Simulation summary

At the r2SCAN level, hexagonal Sr₃BeO₃Te [P6₃/mmc] shows a formation energy of -2.68 eV atom⁻¹.
At the r2SCAN level, triclinic Pr₂SiO₄(CN₂) [P-1] shows a formation energy of -2.55 eV atom⁻¹.
At the r2SCAN level, PbFCl-type SrIF shows a formation energy of -3.15 eV atom⁻¹.
At the HSE06+D3 level, tetragonal Sc₂CO [I4₁/amd] shows a formation energy of -2.17 eV atom⁻¹.
According to r2SCAN, orthorhombic CmRu₂C₂ [Fddd] has a formation energy of -0.11 eV atom⁻¹.
At the r2SCAN level, Y2Ru2Al [Cmmm] shows a formation energy of -0.33 eV atom⁻¹.
According to PBE, KHg2-type SrAl₂ has a formation energy of -0.26 eV atom⁻¹.
At the r2SCAN+rVV10 level, cubic double perovskite Pb₂ScSbO₆ shows a formation energy of -2.11 eV atom⁻¹.
At the r2SCAN level, Sr2Ir5B4 [Fmmm] shows a formation energy of -0.65 eV atom⁻¹.
According to r2SCAN, orthorhombic NdMgSn [Pnma] has a formation energy of -0.68 eV atom⁻¹.
According to r2SCAN, monoclinic Hg₂PCl₂ [C2/m] has a formation energy of -0.59 eV atom⁻¹.
At the r2SCAN level, Cu3BrCl2 [Imm2] shows a formation energy of -0.48 eV atom⁻¹.